Calculated properties

MnFe₂S₄ [I4̄]
functional: r²SCAN
highest magnetic moment on any atom: 4.12 μB
spontaneous magnetization: 0.39 T

CoNi5RuPt5 [Pmmm]
functional: r²SCAN
highest magnetic moment on any atom: 2.24 μB
spontaneous magnetization: 0.78 T
modulus of the electron spin polarization P(EF): 62 %
magnetic energy difference ΔE = E_other − EFM (lowest-energy other order): 44 meV per magnetic atom

Hf₄Te₉ [P3̄m1]
functional: r2SCAN+rVV10
remark: the magnetic order is undecided
highest magnetic moment on any atom: 0.08 μB
spontaneous magnetization: 0.01 T
modulus of the electron spin polarization P(EF): 19 %
magnetic energy difference ΔE = E_other − EFM (lowest-energy other order): 0.7 meV per magnetic atom

AgNiAlBr₆ [R3]
functional: r²SCAN
remark: the magnetic order is undecided
highest magnetic moment on any atom: 1.55 μB
spontaneous magnetization: 0.10 T
magnetic energy difference ΔE = E_other − EFM (lowest-energy other order): 0.0 meV per magnetic atom

Fe₉Al [P4/nmm]
functional: r²SCAN
remark: the magnetic order is undecided
highest magnetic moment on any atom: 2.82 μB
spontaneous magnetization: 0.00 T
modulus of the electron spin polarization P(EF): 0.00 %
magnetic energy difference ΔE = E_other − EFM (lowest-energy other order): -1 meV per magnetic atom

CoZr₂GeTe₂ [P4̄m2]
functional: r²SCAN
highest magnetic moment on any atom: 1.55 μB
spontaneous magnetization: 0.00 T
modulus of the electron spin polarization P(EF): 0.00 %
magnetic energy difference ΔE = E_other − EFM (lowest-energy other order): -41 meV per magnetic atom

FeRuIrGe [P4/nmm]
functional: r²SCAN
highest magnetic moment on any atom: 3.36 μB
spontaneous magnetization: 0.96 T
modulus of the electron spin polarization P(EF): 21 %
magnetic energy difference ΔE = E_other − EFM (lowest-energy other order): 32 meV per magnetic atom

Ta₂VCdP₂S₂ [R3̄m]
functional: r²SCAN
highest magnetic moment on any atom: 1.29 μB
spontaneous magnetization: 0.00 T
modulus of the electron spin polarization P(EF): 0.00 %
magnetic energy difference ΔE = E_other − EFM (lowest-energy other order): -77 meV per magnetic atom